Simulation summary

At the r2SCAN level, Mg3Pt (space group P63/mmc) shows a Fermi-level density of states of 0.48 per eV per atom.

At the r2SCAN level, Y2Rh12Sb7 (space group P-3, #147) shows a Fermi-level density of states of 0.74 per eV per atom.

According to r2SCAN, SrYGa3 (space group Cmcm, #63) has a Fermi-level density of states of 0.41 per eV per atom.

At the r2SCAN level, CaAg4Si2 (space group Cmmm) shows a Fermi-level density of states of 0.31 per eV per atom.

At the r2SCAN level, LaNiPd2Ga4 (space group R-3m) shows a Fermi-level density of states of 0.47 per eV per atom.

At the r2SCAN level, IrPd2Sb6 (space group P-31m, #162) shows a Fermi-level density of states of 0.40 per eV per atom.

At the r2SCAN level, Sr2CaSn6 (space group C2/m, #12) shows a Fermi-level density of states of 0.41 per eV per atom.

According to r2SCAN, BaScV2O8 (space group P-3m1, #164) has a Fermi-level density of states of 0.46 per eV per atom.

At the r2SCAN+rVV10 level, Ba2PdPaS5 (space group Cmc21, #36) shows a Fermi-level density of states of 0.26 per eV per atom.

At the r2SCAN level, Sc6PtCu5 (space group Cmmm, #65) shows a Fermi-level density of states of 0.60 per eV per atom.

According to r2SCAN, VRhIr2 (space group Cmcm) has a Fermi-level density of states of 0.40 per eV per atom.

According to r2SCAN, V2CrGa (space group Ama2, #40) has a Fermi-level density of states of 0.69 per eV per atom.

According to r2SCAN, Ca3Zn3Ga2 (space group Cmcm, #63) has a Fermi-level density of states of 0.51 per eV per atom.

At the r2SCAN level, Mg3Ni2Si3 (space group Cmcm, #63) shows a Fermi-level density of states of 0.34 per eV per atom.

At the r2SCAN level, La2GdMg3Rh2Pt (space group Amm2, #38) shows a Fermi-level density of states of 0.56 per eV per atom.

According to r2SCAN, Ag9ZnIn2 (space group P4/mmm, #123) has a Fermi-level density of states of 0.25 per eV per atom.